Computed values

One impact of a neutral 25 eV Ne atom on clean (110)-oriented tungsten surface (incident along the normal, aimed at a point 0.1 Å from the highest W atom, on a line that passes 0.10 Å from W at the top and 1.48 Å from W 2.1 Å below the top, slab at 0 K) was studied in r2SCAN molecular dynamics (remark: one trajectory, not a mean), where its greatest depth of the Ne (below the host's highest atom, negative above it) equals -1.27 Å, its closest approach of the projectile to any W atom equals 1.30 Å and its greatest recoil energy of any of the slab's W atoms equals 7.43 eV.